Simulation summary

Crystal	Space group	Method	Result
V5GeSi2	I4/mcm	r²SCAN	smallest silicon–silicon separation d_min 2.33 Å; minimum vanadium–silicon bond distance d_min 2.42 Å; minimum vanadium–germanium bond distance d_min 2.57 Å
Cs2PuBr4Cl2	C2/m	r2SCAN+U	minimum plutonium–chlorine bond distance d_min 2.60 Å; minimum plutonium–bromine bond distance d_min 2.77 Å; minimum cesium–bromine bond distance d_min 3.80 Å
C22H34CoN2O20Zn	P-1	r2SCAN+U+rVV10	minimum zinc–oxygen bond distance d_min 2.06 Å
Mg₂Ni₂Sn	#71	r²SCAN	smallest nickel–nickel separation d_min 2.37 Å; minimum nickel–tin bond distance d_min 2.51 Å; minimum magnesium–nickel bond distance d_min 2.74 Å
La2I2Cl	R-3m	r2SCAN+rVV10	minimum lanthanum–chlorine bond distance d_min 2.90 Å; minimum lanthanum–iodine bond distance d_min 3.25 Å
Na₂TiSiS₅	#36	r²SCAN	minimum silicon–sulfur bond distance d_min 2.04 Å; minimum titanium–sulfur bond distance d_min 2.18 Å; minimum sodium–sulfur bond distance d_min 2.83 Å
LaAlSn₂	#123	r²SCAN	minimum lanthanum–aluminum bond distance d_min 3.31 Å; smallest tin–tin separation d_min 3.31 Å
Rb₂NaTl₃Cl₆	#12	r2SCAN+rVV10	minimum sodium–chlorine bond distance d_min 2.83 Å; minimum thallium–chlorine bond distance d_min 3.10 Å; minimum rubidium–chlorine bond distance d_min 3.20 Å